Simulation summary

HISS predicts that a neutral native Ru interstitial (Ru_i) in Ru2BaGe2 (Fddd) (30-atom cell) has a density of states within about 0.4 eV of the Fermi level of 0.258 states/eV per atom. r2SCAN gives a neutral V vacancy in HfVCo4 (F-43m) (24-atom cell) a density of states within about 0.4 eV of the Fermi level of 0.987 states/eV per atom, a spin polarisation near the Fermi level of -26.84 % and a largest spin moment on one atom of 1.735 μB. PBEsol gives a substitutional Mn impurity at the Ti site (Mn_Ti) in Cr4TaTi (F-43m) (1 in 4) a density of states within about 0.4 eV of the Fermi level of 0.815 states/eV per atom, a spin polarisation near the Fermi level of 13.22 %, a net spin moment of the cell of 3.882 μB and a largest spin moment on one atom of 2.896 μB. PBEsol+SOC predicts that Pt2Pd3Mn (C2) (remark: not the ground state) has a density of states within about 0.4 eV of the Fermi level of 1.072 states/eV per atom, a largest spin moment on one atom of 3.868 μB and a largest orbital moment on one atom, in size of 0.031 μB. PBEsol predicts that a neutral Au vacancy defect (Vac_Au) (next to 4 In and 2 Sb) in In3Au4Sb (I4/mmm) (32-atom cell) (remark: doubtful) has a density of states within about 0.4 eV of the Fermi level of 0.359 states/eV per atom. BLYP gives Cu2CdAlTe4 (Fmm2) a density of states within about 0.4 eV of the Fermi level of 0.507 states/eV per atom. PBEsol predicts that a neutral As-on-In antisite defect (As_In) (site 2 of 3) in AlIn3N3As (P3m1) (32-atom cell) has a density of states within about 0.4 eV of the Fermi level of 0.089 states/eV per atom. HSE06 predicts that HfKBr3 (P6_3/mmc) has a density of states within about 0.4 eV of the Fermi level of 0.280 states/eV per atom.